DFT results

| formula | symmetry | system | method | remark | result |
|---|---|---|---|---|---|
| Sr2Pt2In(100) | C2/c, #15 | 19.9 Å thick | r²SCAN | - | avg. NN distance r_NN 2.865 angstrom; geometric slab thickness excluding atomic radii 18.52 angstrom; minimum nearest-neighbour distance 2.671 angstrom |
| pyrite-type PdN2 | Pa-3 | - | r2SCAN+rVV10 | - | calculated energy gap between occupied and unoccupied states 0.028 eV |
| Mg2RuPt9 | P4/mmm, #123 | Fe_Ru defect, 1 of 4 replaced | GGA-PBEsol | doubtful | energy of substitution -1.20 eV |
| Ti8Ta6Al | R-3 | (10-11) surface, 11.8 Å film | GGA-PBEsol | - | work function φ 3.58 eV |
| Ti2GaSi3(010) | Amm2, #38 | 3.6 Å thick | GGA-PBEsol | - | work function φ 4.55 eV |
| CaMg2Pd9 | P4/mmm, #123 | In_Mg defect, 1 of 4 replaced | r²SCAN | - | energy of substitution 0.04 eV |
| In2GaAsSb2 | I-4m2 | - | HSE | - | calculated band gap 0.20 eV |
| CaRh2B2(010) | Fddd, #70 | 9.2 Å thick | r2SCAN+SOC | - | work function φ 4.22 eV |
| NbO | Pm-3m | Mg substituting for Nb, 1 in 12 | N12 | - | density of electronic states g(E) within roughly 0.4 eV on either side of the Fermi level 0.370 states/eV per atom |
| Ir3Al4 | R-3m, #166 | Al_Ir⁰ defect (11-fold site), 28-site supercell, μ_Al at the Al-rich limit | r²SCAN | - | ΔE_f -1.17 eV |
| Ga6AsSb5 | R3, #146 | Al_Ga defect (site 4 of 4), 1 of 12 replaced | r²SCAN | - | unit-cell parameter a 7.394 angstrom; unit-cell parameter c 21.13 angstrom; mean distance between the dopant and its 4 nearest neighbours 2.649 angstrom; per-atom volume change ΔV/V_0 0.227 % |
| Sr2RuRhO6 | R-3 | neutral H interstitial, 30-atom cell, from the pure elements | GGA-PBEsol | - | ΔE_f -0.02 eV |